Computed values

* AlGa3BAs5 (space group Imm2, #44), Sn_Al, 1 of 5 replaced: HSE06 hybrid DFT (remark: doubtful: it includes the strain energy of another functional's geometry) ΔE_sub 2.0 eV
* normal spinel magnesium aluminate, Fe_Al, 1 of 16 replaced: r2SCAN meta-GGA ΔE_sub 4.7 eV
* arsenic triselenide (space group C2/m, #12), Te_As (6-fold site), 1 of 12 replaced: DFT-LDA (remark: doubtful) ΔE_sub 0.8 eV
* MnSc3S6 (space group R3, #146), La_Sc (site 1 of 3), 1 of 9 replaced: HSE06 hybrid DFT ΔE_sub -0.4 eV
* Cu2LuO4 (space group I41/a, #88), Cd_Cu, 1 of 8 replaced: BEEF-vdW (remark: doubtful: it includes the strain energy of another functional's geometry) ΔE_sub -0.2 eV
* Cd3Zn3S2Se4 (space group Cm), Hg substituting for Zn (site 2 of 3), 1 in 9: r2SCAN meta-GGA ΔE_sub 1.3 eV
* Mg3HgZn4Te8 (space group P3m1), Cu substituting for Zn (site 1 of 4), 1 in 12: r2SCAN+D3(BJ)-ATM ΔE_sub 1.5 eV
* In3Y2LaTe6 (space group C2/m, #12), Sb_Te (site 2 of 2), 1 of 18 replaced: r2SCAN+SOC (remark: doubtful: it includes the strain energy of another functional's geometry) ΔE_sub 1.3 eV
* WNa6P4 (space group P63mc, #186), As_P (7-fold site), 1 of 16 replaced: r2SCAN+D3(BJ)-ATM (remark: doubtful: it includes the strain energy of another functional's geometry) ΔE_sub 0.1 eV
* B5N4P (space group Imm2, #44), C_N (site 2 of 2), 1 of 20 replaced: HSE06 hybrid DFT (remark: doubtful: it includes the strain energy of another functional's geometry) ΔE_sub 2.0 eV
* ordered Zr0.5Ti0.5Se2 (space group P2/m, #10), Hf_Zr, 1 of 4 replaced: r2SCAN+D3(BJ)-ATM ΔE_sub 0.1 eV
* HfZr3Bi4 (space group Pmmn), Mg substituting for Bi (site 1 of 3), 1 in 16: DFT (PBEsol) ΔE_sub 1.0 eV
* NiZnAs (space group F-43m), Al substituting for Zn, 1 in 8: DFT (PBEsol) ΔE_sub -0.8 eV
* TiZrGe (space group I4/mmm, #139), W_Ti, 1 of 10 replaced: DFT (PBEsol) ΔE_sub 0.4 eV
* InIr2Mg (space group Fm-3m, #225), Ca_Mg, 1 of 8 replaced: PET-OMat-S (machine-learned potential) ΔE_sub 0.7 eV
* Al3Ag5 (space group P-4m2, #115), Si_Al (next to 8 Ag and 4 Al), 1 of 12 replaced: LAK (remark: doubtful: it includes the strain energy of another functional's geometry) ΔE_sub 1.0 eV
* TiPd2 (space group I4/mmm), W substituting for Pd, 1 in 18: SG4 ΔE_sub 2.3 eV
* enargite-type Cu3SbS4, Mg_Cu (site 1 of 2), 1 of 12 replaced: r2SCAN+SOC (remark: doubtful: it includes the strain energy of another functional's geometry) ΔE_sub -1.8 eV
* Ta2NbVN4 (space group P-6m2), Fe substituting for V, 1 in 4: PET-OMat-S (machine-learned potential) ΔE_sub 2.7 eV
* Sn2ZnHgSb4 (space group I-4, #82), Fe_Sn (site 2 of 2), 1 of 8 replaced: r2SCAN+rVV10 ΔE_sub 1.4 eV
* YRh3B2 (space group P6/mmm), N substituting for B, 1 in 12: vdW-DF (remark: doubtful: it includes the strain energy of another functional's geometry) ΔE_sub 1.9 eV
* rhombohedral lanthanum aluminate, B_Al, 1 of 8 replaced: WC (remark: doubtful: it includes the strain energy of another functional's geometry) ΔE_sub 4.2 eV
* akimotoite (magnesium metasilicate) (space group R-3, #148), Sb_Mg, 1 of 14 replaced: r2SCAN meta-GGA (remark: doubtful: the cell isn't fully relaxed) ΔE_sub 9.4 eV
* YSi3 (space group I4/mmm, #139), Ti_Y (17-fold site), 1 of 8 replaced: HSE06 hybrid DFT ΔE_sub 2.0 eV
* ZnMg3Ge2O8 (space group R-3m, #166), Sb_Ge, 1 of 4 replaced: r2SCAN meta-GGA ΔE_sub 2.6 eV
* BaIn2As2 (space group P2/m), Se substituting for As (site 2 of 4), 1 in 16: r2SCAN+rVV10 (remark: doubtful) ΔE_sub -0.2 eV
* Sb2Se2Te (space group R3m, #160), S_Se (6-fold site), 1 of 14 replaced: HSE06+D3(BJ) (remark: doubtful: it includes the strain energy of another functional's geometry) ΔE_sub 0.0 eV
* hawleyite (cadmium sulfide), Ir_Cd, 1 of 16 replaced: DFT (PBEsol) ΔE_sub 3.5 eV
* Bi5TiLa3 (space group P63/mcm, #193), Sc_La, 1 of 12 replaced: PET-MAD-S 1.6 (machine-learned potential) ΔE_sub 1.4 eV
* Cu4In (space group C2/c), Sn substituting for In, 1 in 6: DFT (PBEsol) ΔE_sub 0.0 eV
* MoW2S5Te (space group P3m1, #156), As_S (site 2 of 5), 1 of 20 replaced: HSE06+D3(BJ) (remark: doubtful: it includes the strain energy of another functional's geometry) ΔE_sub 2.1 eV
* α-zinc phosphide, Ti_Zn (site 1 of 3), 1 of 24 replaced: r2SCAN meta-GGA ΔE_sub -0.1 eV